Computed values

* cubic Ir₇Zn (#225), neutral vacancy on the Zn sublattice (V_Zn), 32-atom supercell: HISS DOS near EF (about ±0.4 eV) 0.560 states/eV per atom
* monoclinic Mo₂VSe₆ (#8): r2SCAN DOS near EF (about ±0.4 eV) 0.240 states/eV per atom, spin polarization ratio near the Fermi energy -23.93 %, maximum spin magnetic moment on a single atom 0.824 μB
* triclinic PtTeSe₄ (#2): rVV10 (remark: without LO-TO splitting) highest optical phonon frequency at Γ 201 1/cm
* rhombohedral YTlSeTe (#160), neutral vacancy on the Tl sublattice (V_Tl), 28-atom simulation cell, with respect to the elemental phases: GAM (remark: doubtful: it includes the strain energy of another functional's geometry) defect formation energy 0.65 eV
* trigonal CdGa₂SiO₆ (#164), neutral vacancy on the Ga sublattice (V_Ga), 40-atom supercell: PBEsol net μ_spin per cell 3 μB, maximum spin magnetic moment on a single atom 0.760 μB
* Ti2TaMo6 (C2/m): r2SCAN lattice parameter a 7.813 Å, b-axis lattice constant 13.28 Å, cell length c 2.768 Å
* (110) tetragonal IrCoPtAl surface (#99), 3.9 Å thick film: r2SCAN surface formation energy 2.11 J/m²
* triclinic CuHg₂BSe₃S (#1): PBEsol V/N 21.2 Å^3/atom
* tetragonal PdAuIn₂ (#123), Pt substituting for Pd (Pt_Pd), 1 out of 8: LDA DOS near EF (about ±0.4 eV) 0.282 states/eV per atom
* rhombohedral Ba₂PtCu (#160), Rb substituting for Ba (Rb_Ba) (site 1 of 2), 1 out of 14: r2SCAN DOS near EF (about ±0.4 eV) 0.667 states/eV per atom
* tetragonal Ga₂SiTe (#122): PBEsol hole eff. mass (directional harmonic avg.) 0.130 mₑ, arithmetic mean of the Voigt and Reuss shear moduli 31.46 GPa, Young's modulus E in the Hill approximation 79.68 GPa, elastic constant C11 85.38 GPa, elastic constant C12 42.73 GPa, elastic constant C13 41.52 GPa
* (111) cubic Sc₆In₂O surface (#225), 10.3 Å thick film: r²SCAN+D3(BJ) surface formation energy 1.54 J/m²